Task: estimate the r²SCAN+U shifted to the HSE06 gap result for Fe3NbV2(PO4)6 [R3].
Answer: refractive index at 589 nm (across c) 1.87 and refractive index at 589 nm (along c) 1.49

Q: What does DFT (r2SCAN) give for YCuSn [P4/nmm, No. 129]?
A: The nearest neighbours (Cu–Sn) is 2.71 Å and the nearest neighbours (Y–Cu) is 2.97 Å.